r²SCAN+rVV10 predicts that one CO2 molecule in amorphous As2Se3 (at one cell's bottleneck, centred 1.62 Å from the nearest atom of the undisturbed glass, closest contact O to Se 3.04 Å) (remark: a learned potential made the glass) has a hop length of 4.1 angstrom, a maximum net host-atom displacement Δr_max for the jump of 0.7 angstrom, a single-jump E_a from the less stable side (coarser settings) of 0.15 eV and a single-jump E_a from the more stable side (coarser settings) of 0.36 eV.

r²SCAN+rVV10 gives one N2 molecule in amorphous phase of Zr2Al2O7 (at one cell's bottleneck, in a ring of 1 Al, 3 Zr and 4 O atoms, centred 1.84 Å from the nearest atom of the undisturbed glass, closest contact N to O 2.18 Å) (remark: a learned potential made the glass; bonds of the glass change; for the intact gas, which may also react with the glass; the gas is partly an ion, which semilocal DFT favours; the barrier is only a lower bound for its path; a lower path may be missing) a hop length of 2.9 angstrom, a maximum net host-atom displacement Δr_max for the jump of 0.5 angstrom, a single-jump E_a from the less stable side (coarser settings) of 0.10 eV and a single-jump E_a from the more stable side (coarser settings) of 3.08 eV.

r²SCAN+rVV10 predicts that one triplet O2 molecule in amorphous GeS2 (at one cell's bottleneck, centred 2.51 Å from the nearest atom of the undisturbed glass, closest contact O to S 3.06 Å) (remark: a learned potential made the glass; the search can miss sites where the gas takes an electron or reacts) has a hop length of 6.2 angstrom, a maximum net host-atom displacement Δr_max for the jump of 0.3 angstrom, a single-jump E_a from the less stable side (coarser settings) of 0.40 eV and a single-jump E_a from the more stable side (coarser settings) of 0.47 eV.

r²SCAN+rVV10 predicts that one H2O molecule in hydrogenated amorphous silicon carbonitride (SiCN:H) with 21% H (modelled as Si46N32C26H28) (at one cell's bottleneck, in a ring of 8 Si, 4 C and 4 N atoms, centred 1.68 Å from the nearest atom of the undisturbed glass, closest contact H to N 1.52 Å) (remark: the glass is a bond-switching model; for the intact gas, which may also react with the glass) has a hop length of 4.6 angstrom, a maximum net host-atom displacement Δr_max for the jump of 0.3 angstrom, a single-jump E_a from the less stable side (coarser settings) of 0.64 eV and a single-jump E_a from the more stable side (coarser settings) of 1.19 eV.

r²SCAN+rVV10 gives one Ar atom in amorphous phase of Na2Si2O5 (at one cell's bottleneck, in a ring of 2 Na, 4 Si and 6 O atoms, centred 2.13 Å from the nearest atom of the undisturbed glass, closest contact Ar to Na 2.53 Å) (remark: a learned potential made the glass; bonds of the glass change) a hop length of 6.2 angstrom, a maximum net host-atom displacement Δr_max for the jump of 0.6 angstrom, a single-jump E_a from the less stable side (coarser settings) of 1.24 eV and a single-jump E_a from the more stable side (coarser settings) of 1.35 eV.

r²SCAN+rVV10 gives one HCl molecule in a-SiO2 (normal density, bond-switching model) (at one cell's bottleneck, in a ring of 9 Si and 9 O atoms, centred 1.92 Å from the nearest atom of the undisturbed glass, closest contact H to O 2.20 Å) (remark: the glass is a bond-switching model) a hop length of 6.2 angstrom, a maximum net host-atom displacement Δr_max for the jump of 0.1 angstrom, a single-jump E_a from the less stable side (coarser settings) of 1.68 eV and a single-jump E_a from the more stable side (coarser settings) of 1.71 eV.

r²SCAN+rVV10 predicts that one H2 molecule in amorphous phase of SnO2 (at one cell's bottleneck, in a ring of 4 Sn and 4 O atoms, centred 1.82 Å from the nearest atom of the undisturbed glass, closest contact H to O 1.87 Å) (remark: a learned potential made the glass; bonds of the glass change; for the intact gas, which may also react with the glass) has a hop length of 3.1 angstrom, a maximum net host-atom displacement Δr_max for the jump of 0.5 angstrom, a single-jump E_a from the less stable side (coarser settings) of 0.40 eV and a single-jump E_a from the more stable side (coarser settings) of 0.69 eV.

r²SCAN+rVV10 predicts that one Ne atom in amorphous phase of La2Si2O7 (at one cell's bottleneck, in a ring of 2 La, 3 Si and 5 O atoms, centred 0.88 Å from the nearest atom of the undisturbed glass, closest contact Ne to Si 2.48 Å) (remark: a learned potential made the glass; bonds of the glass change) has a hop length of 5.2 angstrom, a maximum net host-atom displacement Δr_max for the jump of 1.6 angstrom, a single-jump E_a from the less stable side (coarser settings) of 1.21 eV and a single-jump E_a from the more stable side (coarser settings) of 1.34 eV.

r²SCAN+rVV10 gives one Xe atom in amorphous SiBCN with 8% H (modelled as Si28B24N54C8H10) (at one cell's bottleneck, in a ring of 4 Si, 4 B, 2 C and 6 N atoms, centred 1.2 Å from the nearest atom of the undisturbed glass, closest contact Xe to H 2.65 Å) (remark: the glass is a bond-switching model; bonds of the glass change) a hop length of 5.5 angstrom, a maximum net host-atom displacement Δr_max for the jump of 1.6 angstrom, a single-jump E_a from the less stable side (coarser settings) of 0.27 eV and a single-jump E_a from the more stable side (coarser settings) of 3.05 eV.

r²SCAN+rVV10 predicts that one N2 molecule in Si30B8O72 glass (a borosilicate with cation ratio B:Si = 4:15) (at one cell's bottleneck, in a ring of 6 Si, 2 B and 8 O atoms, centred 1.99 Å from the nearest atom of the undisturbed glass, closest contact N to O 2.64 Å) (remark: the glass is a bond-switching model) has a hop length of 5.7 angstrom, a maximum net host-atom displacement Δr_max for the jump of 0.2 angstrom, a single-jump E_a from the less stable side (coarser settings) of 0.75 eV and a single-jump E_a from the more stable side (coarser settings) of 0.96 eV.

r²SCAN+rVV10 gives one triplet O2 molecule in amorphous phase of Ga2O3 (at one cell's bottleneck, in a ring of 5 Ga and 5 O atoms, centred 1.66 Å from the nearest atom of the undisturbed glass, closest contact O to Ga 2.28 Å) (remark: a learned potential made the glass; bonds of the glass change; the search can miss sites where the gas takes an electron or reacts; a lower path may be missing) a hop length of 2.3 angstrom and a maximum net host-atom displacement Δr_max for the jump of 1.1 angstrom.

r²SCAN+rVV10 predicts that one H2 molecule in amorphous phase of GeSe2 (in the limiting constriction of one cell, whose centre lies 2.29 Å from the nearest atom of the undistorted network, shortest contact 2.49 Å for H···Se) (remark: a learned potential made the glass) has a hop length of 4.5 angstrom, a maximum net host-atom displacement Δr_max for the jump of 0.3 angstrom, a single-jump E_a from the less stable side (coarser settings) of 0.26 eV and a single-jump E_a from the more stable side (coarser settings) of 0.33 eV.